First-principles data

At the r²SCAN level, Au with I in solid solution (900 K) shows a free energy of solute segregation to grain boundaries of -0.608 eV, a strongest segregation energy of -0.981 eV and a volume change per dissolved impurity atom of 14.372 Å³.

According to r²SCAN, Pt with Ti in solid solution (500 K) has a free energy of solute segregation to grain boundaries of -0.036 eV, a strongest segregation energy of -0.182 eV and a volume change per dissolved impurity atom of -0.824 Å³.

According to r²SCAN, V in Ta at 900 K has a free energy of solute segregation to grain boundaries of -0.366 eV, a strongest segregation energy of -0.472 eV and a volume change per dissolved impurity atom of -3.484 Å³.

At the r²SCAN level, W with Zn in solid solution (750 K) shows a free energy of solute segregation to grain boundaries of -0.868 eV, a strongest segregation energy of -1.119 eV and a volume change per dissolved impurity atom of -1.717 Å³.

According to r²SCAN, Cu with Sn in solid solution (650 K) has a free energy of solute segregation to grain boundaries of -0.601 eV, a strongest segregation energy of -1.007 eV and a volume change per dissolved impurity atom of 10.581 Å³.

According to r²SCAN, Ta with Fe in solid solution (650 K) has a free energy of solute segregation to grain boundaries of -0.935 eV, a strongest segregation energy of -0.974 eV and a volume change per dissolved impurity atom of -7.249 Å³.

According to r²SCAN, Ta with K in solid solution (800 K) has a free energy of solute segregation to grain boundaries of -1.885 eV, a strongest segregation energy of -2.056 eV and a volume change per dissolved impurity atom of 9.411 Å³.

At the r²SCAN level, Ag with N in solid solution (400 K) shows a free energy of solute segregation to grain boundaries of -0.330 eV, a strongest segregation energy of -0.578 eV and a volume change per dissolved impurity atom of 11.376 Å³.

According to r²SCAN, Rh with Sc in solid solution (450 K) has a free energy of solute segregation to grain boundaries of -0.507 eV, a strongest segregation energy of -0.604 eV and a volume change per dissolved impurity atom of 4.113 Å³.

According to r²SCAN, Al with P in solid solution (800 K) has a free energy of solute segregation to grain boundaries of -0.545 eV, a strongest segregation energy of -0.778 eV and a volume change per dissolved impurity atom of -1.708 Å³.

At the r²SCAN level, Ta with Y in solid solution (400 K) shows a free energy of solute segregation to grain boundaries of -1.379 eV, a strongest segregation energy of -1.564 eV and a volume change per dissolved impurity atom of 8.471 Å³.

According to r²SCAN, Ni with P in solid solution (450 K) has a free energy of solute segregation to grain boundaries of -1.036 eV, a strongest segregation energy of -1.189 eV and a volume change per dissolved impurity atom of -0.726 Å³.

At the r²SCAN level, Ru with Al in solid solution (600 K) shows a free energy of solute segregation to grain boundaries of -0.430 eV, a strongest segregation energy of -0.563 eV and a volume change per dissolved impurity atom of 0.662 Å³.

At the r²SCAN level, Tl in Mo at 400 K shows a free energy of solute segregation to grain boundaries of -1.397 eV, a strongest segregation energy of -1.609 eV and a volume change per dissolved impurity atom of 5.372 Å³.

At the r²SCAN level, Mo with Mg in solid solution (450 K) shows a free energy of solute segregation to grain boundaries of -0.567 eV, a strongest segregation energy of -0.678 eV and a volume change per dissolved impurity atom of 0.702 Å³.

At the r²SCAN level, Rh with Zr in solid solution (550 K) shows a free energy of solute segregation to grain boundaries of -0.570 eV, a strongest segregation energy of -0.679 eV and a volume change per dissolved impurity atom of 6.257 Å³.